Calculated properties

| formula | case | functional | remark | energy relative to the bulk monoclinic (P21/c) phase and free H2O at 0 K [meV per cation] |
|---|---|---|---|---|
| isolated slab with 2 metal-atom layers built from bulk P42/nmc Hf₀.₅Zr₀.₅O₂ in the (001) orientation | indexing cell: 3.6 × 3.6 × 5.2 Å, cation order: alternating Hf/Zr planes, H₂O coverage: 2 per 26 Å² cell on each face | HSE06 on r2SCAN+rVV10 geometries | not checked against measurements; it may have no barrier to the lower form; only metastable | 230.0 |